cubic Y2O3, Li_Y center, on the 8a site with 6 O neighbours at a mean 2.28 Å by r2SCAN (remark: this charge state isn't settled) → distance from the Li atom to its nearest neighbour, O (charge +2) 1.97 Å, displacement of the Li atom from the lattice site (charge +2) 0.80 Å, distance from the Li atom to its nearest neighbour, O (charge +1) 1.96 Å, displacement of the Li atom from the lattice site (charge +1) 0.66 Å, distance from the Li atom to its nearest neighbour, O (charge -1) 2.06 Å, displacement of the Li atom from the lattice site (charge -1) 0.45 Å
t-ZrO2, Li_Zr center by r2SCAN → distance from the Li atom to its nearest neighbour, O (charge +2) 1.84 Å, displacement of the Li atom from the lattice site (charge +2) 0.72 Å
cubic Sc2O3 (Ia-3), interstitial Li by DD-RSH-CAM (remark: this charge state isn't settled) → distance from the Li atom to its nearest neighbour, O (charge -1) 2.01 Å, distance from the Li atom to its nearest neighbour, O (charge -2) 1.93 Å, distance from the Li atom to its nearest neighbour, O (charge -3) 1.89 Å